First-principles data

r2SCAN predicts that MnCaSrS3 [#63] has a conduction-band effective mass of 0.71 m_0.
r2SCAN gives V2O2CN2 [#164] a conduction-band effective mass of 3.20 m_0.
r2SCAN predicts that TaYbBa2O6 [#87] has a conduction-band effective mass of 13.00 m_0.
r2SCAN gives RbPrCr2O8 [P-3m1] a conduction-band effective mass of 2.20 m_0.
r2SCAN+rVV10 predicts that C24H38Br2NiO2P2 [#2] has a conduction-band effective mass of 12.00 m_0.
HSE06 + spin-orbit coupling predicts that Al8ZrC7 [#166] has a conduction-band effective mass of 0.42 m_0.
r2SCAN gives CuNa2SiS4 [#82] a conduction-band effective mass of 2.50 m_0.
r2SCAN gives scandium(III) selenide (Sc2Se3) [#167] a conduction-band effective mass of 1.50 m_0.
r2SCAN predicts that Ra2Ag5CmS6 [C2/m] has a conduction-band effective mass of 0.35 m_0.
r2SCAN+rVV10 gives Mg2Ga2Se3S2 [P-3m1] a conduction-band effective mass of 0.18 m_0.
r2SCAN+rVV10 gives InBa11Sb9 [#45] a conduction-band effective mass of 1.90 m_0.
r2SCAN+rVV10 gives K2BiScSe4 [P2/m] a conduction-band effective mass of 0.96 m_0.
r2SCAN+rVV10 gives FeLaCsS3 [#11] a conduction-band effective mass of 30.00 m_0.
r2SCAN+rVV10 predicts that TcPb3O6 [#36] has a conduction-band effective mass of 2.60 m_0.
r2SCAN predicts that BaAg2MgV2O8 [P-3] has a conduction-band effective mass of 8.70 m_0.
r2SCAN+rVV10 predicts that GaIn2YS6 [#15] has a conduction-band effective mass of 0.79 m_0.